First-principles data

- BaCeP₂ (space group Fd-3m): r²SCAN+rVV10 mass per unit volume 4.91 g/cm3, E_coh 4.86 eV/atom
- NaZn₂InTe₄ (space group Pmn2₁): DFT (r2SCAN) mass per unit volume 4.88 g/cm3, energy relative to competing phases 35 meV atom⁻¹, E_coh 2.56 eV/atom
- PbGaSbO₆ (space group P4₂nm): DFT (r2SCAN) mass per unit volume 7.75 g/cm3, energy relative to competing phases 15 meV atom⁻¹, E_coh 4.31 eV/atom
- oxygen monofluoride (space group C2): r²SCAN+rVV10 mass per unit volume 2.14 g/cm3, energy relative to competing phases 10 meV atom⁻¹, E_coh 1.98 eV/atom; vs lab value: OF (solid): density 1.912 g/cm³ (108 K)
- Ag₂NbSbO₆ (space group R3): DFT (r2SCAN) mass per unit volume 6.38 g/cm3, energy relative to competing phases 54 meV atom⁻¹, E_coh 4.72 eV/atom
- CeMg2Si2-type BaPd₂As₂: DFT (r2SCAN) mass per unit volume 7.44 g/cm3, energy relative to competing phases -11 meV atom⁻¹, E_coh 4.04 eV/atom, N(E_F) 0.27 per eV per atom
- Y9Bi2Te8 (space group R-3m): r²SCAN+rVV10 mass per unit volume 6.34 g/cm3, energy relative to competing phases 58 meV atom⁻¹, E_coh 4.86 eV/atom, N(E_F) 0.38 per eV per atom
- Ru2ZrSn (space group Fm-3m): DFT (r2SCAN) mass per unit volume 10.28 g/cm3, E_coh 6.04 eV/atom, N(E_F) 0.021 per eV per atom